Computed values

ωB97X-D3(BJ) predicts that gaseous AgS⁻ (singlet, anion of: silver monosulfide) has an energy of zero-point vibrations of 0.023 eV and a vibrational wavenumber in the harmonic approximation of 370 cm-1. ωB97X-D3(BJ) gives gaseous RuF2(NH2) (name: amidodifluororuthenium) (remark: a ground state's spin is unsure) an energy of zero-point vibrations of 0.825 eV, a lowest harmonic vibrational frequency of 166 cm-1 and a maximum harmonic vibrational wavenumber of 3628 cm-1. ωB97X-D3(BJ) gives gaseous In(vinyl)⁺ (doublet, cation of: vinylindium) an energy of zero-point vibrations of 1.073 eV, a lowest harmonic vibrational frequency of 179 cm-1 and a maximum harmonic vibrational wavenumber of 3219 cm-1. ωB97X-D3(BJ) gives gaseous ZrF4(py) (name: tetrafluoro(pyridine)zirconium) an energy of zero-point vibrations of 2.725 eV. ωB97X-D3(BJ) gives gaseous PtOBr2 (name: dibromooxoplatinum) (remark: a ground state's spin is unsure) an energy of zero-point vibrations of 0.104 eV. ωB97X-D3(BJ) gives gaseous SiEt3Cl⁺ (doublet, cation of: chlorotriethylsilane) an energy of zero-point vibrations of 5.387 eV. ωB97X-D3(BJ) predicts that gaseous SF2Br (name: bromodifluorosulfur) has an energy of zero-point vibrations of 0.152 eV. ωB97X-D3(BJ) predicts that gaseous SrH2 (name: strontium dihydride) has an energy of zero-point vibrations of 0.167 eV.